Calculated properties

With r2SCAN on HSE06 geometries, we obtain for La on Hf's site next to W on Hf's site in monoclinic HfO2 (P21/c) (charge +2, spin 1/2, about C1 symmetry) a spin population summed over all Hf atoms of -0.03 electrons, a spin population summed over all La atoms of 0.02 electrons, a spin population summed over all O atoms of 1.01 electrons and a spin population summed over all W atoms of 0.00 electrons.
With r2SCAN on HSE06 geometries, we obtain for Ta replacing Hf in HZO (Pc, no. 7) (polar orthorhombic polymorph, (001) planes occupied alternately by hafnium and zirconium, defect with net charge 0, electron spin 1/2 and symmetry close to C1) a spin population summed over all Hf atoms of 0.02 electrons, a spin population summed over all O atoms of 0.23 electrons, a spin population summed over all Ta atoms of 0.65 electrons and a spin population summed over all Zr atoms of 0.10 electrons.